Calculations on the gas-phase dissociative ionization e⁻ + SeHCl → SeCl + H⁺ + 2 e⁻ with PBE0-D3(BJ)//ωB97X-D3(BJ) (remark: not checked against measurements) yield a thermochemical reaction threshold ΔE(0 K) of 16.55 eV.

With DFT (r2SCAN), we obtain for V_O–H complex near the a-Al2O3/a-InGa3Zn2O8 interface (within non-crystalline InGa3Zn2O8, 1.1 Å from interface no. 1) (remark: one site in one model; one charge is only metastable; the glass itself may hold the carrier; the passivant doesn't stay bonded at the defect; includes a wider rearrangement of the stack; an unsure charge correction; the same calculation in HSE06 missed its lab check) a (+3/+1) charge transition level above the VBM of amorphous InGa3Zn2O8 of 2.31 eV.

With r2SCAN+rVV10, we obtain for the reaction O-H* + MoOCl4 → O-MoOCl3* + HCl at a full inhibitor layer of (dimethylamino)trimethylsilane (bound by SiMe3(NMe2) + H* → SiC3H9* + C2H7N; 2.7 per nm²) on amorphous Al2O3 with 7.2 OH per 100 Å² of surface (in-plane cell area 1.11 nm²) (remark: one patch of a glass that a learned potential made; the slab has a lower form) a transition-state H–Cl distance (reacting atoms) of 1.31 Å, a transition-state Mo–O distance (reacting atoms) of 1.84 Å, a transition-state O–H distance (reacting atoms) of 1.95 Å and a transition-state Mo–Cl distance (reacting atoms) of 3.37 Å.

With ωB97M-V//ωB97X-D3(BJ), we obtain for the gas-phase dissociation Zr(NMe2)2(OH)2⁻ → Zr(NMe2)(OH)2 + NMe2⁻ (remark: not checked against measurements; the ion is at best metastable) a 0 K dissociation energy of 2.70 eV.

Calculations on an O atom (bonded to 2 In and 1 Ga at 1.84 to 2.15 Å) in amorphous phase of In-Ga-Zn-O with 1:3:2 cation stoichiometry (quenched structure 2, no defects) with r2SCAN with semicore states (remark: such values missed their lab check; a learned potential made the glass) yield a C_Q(¹⁷O) of 5.49 MHz.

With B2GP-PLYP-D3(BJ)//ωB97X-D3(BJ), we obtain for the dissociation of an isolated SiClBr3 molecule into SiClBr2 and Br⁻ upon capture of a free electron (remark: not checked against measurements) a thermochemical reaction threshold ΔE(0 K) of 0.53 eV.

With ωB97M-V/SMD//B3LYP-D4, we obtain for the aqueous cleavage of the Ge-O bond of Ge(OH)2F-OSiH3 (a cluster model of SiGe's oxide) by F⁻ (3 further explicit waters, etchant at 1 mol/L, associative path) (remark: this method missed its lab check; the change with temperature is unreliable) a largest free energy barrier at 80 °C measured from the reactants or any preceding minimum of 57.3 kJ/mol and a per-bond log10 TST rate (rate in s⁻¹) for 1 M etchant at T = 80 °C of 4.4.

Calculations on the (V_{In} + V_{O}) complex in InGaZnO4 (space group No. 10) (Ga and Zn ordered in rows, charge 0, spin 1/2, on the In site with 6 O at a mean 2.19 Å and the O site with 3 In and 1 Zn at a mean 2.12 Å, about Cs symmetry, nucleus: In with 6 O at 2.12 to 2.28 Å, 3.99 Å from the atom with the most spin, mean of 2 alike) with hybrid DFT (HSE06) (remark: the isotropic part lacks core polarization) yield an A(¹¹⁵In) principal value (smallest in magnitude) of -2.48 MHz, an indium-115 hyperfine tensor eigenvalue with the second-largest absolute value of -3.18 MHz and a ¹¹⁵In hyperfine A-tensor eigenvalue with the largest absolute value of -3.27 MHz.

Calculations on the gas-phase ion-pair formation e⁻ + SnFCl2 → SnFCl⁺ + Cl⁻ + e⁻ with ωB97M-V//ωB97X-D3(BJ) (remark: not checked against measurements) yield a thermochemical reaction threshold ΔE(0 K) of 8.55 eV.

With hybrid DFT (HSE06), we obtain for the (V_{Si} + V_{Si}) complex in Si (M_tot = 0 μ_B at q = 0, M_tot = 1 μ_B at q = -1) (remark: may be a broken-symmetry spin state; the spin is unsure; such barriers missed their lab check, and real ones can be far lower) a Marcus barrier for conduction-band electron capture by the 0 charge state of 0.02 eV and a Marcus barrier for valence-band hole capture by the -1 charge state of 0.42 eV.

With hybrid DFT (HSE06), we obtain for an Au_{Si} center in β-Si3N4 (space group No. 176) (M_tot = 0 μ_B at q = -1, M_tot = 1 μ_B at q = -2, metastable state at q = -1) (remark: a lower electronic state was found; such values missed their lab check) an emission FWHM at 0 K for electron capture in charge state -1 of 0.46 eV and a PL band width W(0 K) for hole capture by the -2 state of 0.46 eV.

Calculations on the gas-phase dissociation nOctSH⁻ (in loosely held pieces) → CH2CH2CH2CH2CH2CH2SH⁻ (rearranged) + C2H5 (parent molecule: 1-octanethiol) with ωB97M-V//ωB97X-D3(BJ) (remark: not checked against measurements; the ion is at best metastable) yield a 0 K dissociation energy of 0.67 eV.